With DFT (PBEsol), we obtain for CrV2WN4 [P-6m2] (P-6m2 order with 9% unlike pairs) a DOS near EF (about ±0.4 eV) of 0.493 states/eV per atom and a total energy minus that of the P-6m2 configuration in which 18% of pairs are unlike of 11.49 meV/atom.
With HSE06 hybrid DFT, we obtain for ordered AgGe0.5Si0.5Te2 [Fmm2] an a-axis length of 8.264 Å, a lattice constant b of 9.835 Å, a cell length c of 12.17 Å, a density of 5.552 g/cm3, a mean distance to the closest neighbouring atom of 2.631 Å and a minimum distance from Te to its nearest neighbors of 2.489 Å.
Calculations on MnAuHf [I4mm] with r2SCAN meta-GGA (remark: not the ground state) yield a bulk modulus B of 132 GPa.
With r2SCAN meta-GGA, we obtain for AlTaK2O6 [P4/mmm] (P4/mmm order with 33% unlike pairs) (remark: doubtful) a DOS near EF (about ±0.4 eV) of 0.607 states/eV per atom.
With DFT (PBEsol), we obtain for AgC5N6H3 [P21/c] (+1.2% uniaxial strain along [001]) (remark: doubtful: the cell isn't fully relaxed) a strain energy per atom of 0.233 meV/atom and an applied uniaxial stress (σ > 0 for tension) of 0.574 GPa.
With AM05, we obtain for L12 Pd3V a magnetic moment of 0.3 μB per atom.
Calculations on ReCaF6 [R-3m] with TM yield a volume per atom of 13 Å3/atom.
Calculations on VMoTe4 [P-3m1] (+2% biaxial strain in the (0001) plane) with r2SCAN+rVV10 yield an ε⊥ (normal to the (0001) plane) of -1.590 %.